First-principles data

AgHf$_{3}$ (Pm$\bar{3}$n) | hybrid DFT (HSE06) (remark: doubtful: it includes the strain energy of another functional's geometry) | formation energy: 0.13 eV/atom
Sc4As3Se (Pm-3m) | DFT-LDA | formation energy: -1.57 eV/atom
PdCrAs (Pnma) | DFT (r2SCAN) (remark: doubtful: it includes the strain energy of another functional's geometry) | formation energy: -0.34 eV/atom
In4GaAlSb6 (P3m1) | r²SCAN+SOC | formation energy: -0.23 eV/atom
Sr5Ca2 (C2/m) | rev-vdW-DF2 (remark: doubtful: it includes the strain energy of another functional's geometry) | formation energy: 0.02 eV/atom
AgLi$_{2}$NaI$_{4}$ (Aem2) | DFT (PBEsol) | formation energy: -1.10 eV/atom
FeCr$_{3}$Ta$_{2}$ (R$\bar{3}$m) | SevenNet-0 (machine-learned potential) | formation energy: -0.25 eV/atom
IrCoSb$_{2}$P$_{2}$ (Pc) | DFT-LDA (remark: doubtful: it includes the strain energy of another functional's geometry) | formation energy: -0.49 eV/atom
ordered Ta$_{0.375}$Nb$_{0.625}$Co (Cm) | DFT-LDA (remark: doubtful: it includes the strain energy of another functional's geometry) | formation energy: -0.22 eV/atom
HfMoZr2Se8 (C2/m) | PET-OMat-S (machine-learned potential) (remark: doubtful: it includes the strain energy of another functional's geometry) | formation energy: -1.07 eV/atom
AgCuPt$_{10}$ (Cm) | TM (remark: doubtful: it includes the strain energy of another functional's geometry) | formation energy: 0.05 eV/atom
ordered Sn$_{0.2}$Ge$_{0.8}$Se$_{0.4}$Te$_{0.6}$ (R3m) | r²SCAN+SOC (remark: doubtful: it includes the strain energy of another functional's geometry) | formation energy: -0.10 eV/atom